[r2SCAN+rVV10] Hg2LaKSe4 in No. 164: m_h* along the heaviest direction = 1.55 m_e, vertical energy spacing from the valence band edge to the next band below = 0.00 eV, minimum energy separation to the next conduction band for states near the CBM = 0.71 eV, minimum splitting between the top two valence bands near the VBM = 0.00 eV, absolute CBM offset between spin channels = 0.00 eV, abs(E_v↑ − E_v↓) = 0.00 eV
[r2SCAN+rVV10] In4RbBr5 in No. 123: m_h* along the heaviest direction = 3.55 m_e, vertical energy spacing from the valence band edge to the next band below = 0.63 eV, minimum energy separation to the next conduction band for states near the CBM = 0.96 eV, minimum splitting between the top two valence bands near the VBM = 0.43 eV
[r²SCAN] alpha-GaO(OH) in Pnma (remark: or more): m_h* along the heaviest direction = 50 m_e
[r²SCAN] CsCl-type caesium hydride in No. 221: m_h* along the heaviest direction = 0.58 m_e, hole density-of-states effective mass = 0.55 m_e, vertical energy spacing from the valence band edge to the next band below = 3.00 eV, minimum splitting between the top two valence bands near the VBM = 3.00 eV, electron–hole mass asymmetry (larger mean mass divided by smaller) = 1.05, average effective mass of the heavier carrier = 0.58 m_e
[r2SCAN+rVV10] MgSb2Se4 in Fd-3m: m_h* along the heaviest direction = 0.65 m_e, vertical energy spacing from the valence band edge to the next band below = 0.00 eV, minimum energy separation to the next conduction band for states near the CBM = 0.23 eV, minimum splitting between the top two valence bands near the VBM = 0.00 eV, average effective mass of the heavier carrier = 0.65 m_e
[r2SCAN+rVV10] SnO in Iba2: m_h* along the heaviest direction = 2.02 m_e, hole density-of-states effective mass = 1.06 m_e, vertical energy spacing from the valence band edge to the next band below = 0.73 eV, minimum splitting between the top two valence bands near the VBM = 0.66 eV
[r2SCAN+rVV10] In4Cd5Ag2Se12 in No. 82: m_h* along the heaviest direction = 2.43 m_e, vertical energy spacing from the valence band edge to the next band below = 0.00 eV, minimum energy separation to the next conduction band for states near the CBM = 1.30 eV, minimum splitting between the top two valence bands near the VBM = 0.00 eV, absolute CBM offset between spin channels = 0.00 eV, abs(E_v↑ − E_v↓) = 0.00 eV
[r2SCAN+rVV10] Tl2BaSe2 in P-3m1: m_h* along the heaviest direction = 0.46 m_e, vertical energy spacing from the valence band edge to the next band below = 0.90 eV, minimum energy separation to the next conduction band for states near the CBM = 0.73 eV, minimum splitting between the top two valence bands near the VBM = 0.81 eV, absolute CBM offset between spin channels = 0.00 eV, abs(E_v↑ − E_v↓) = 0.00 eV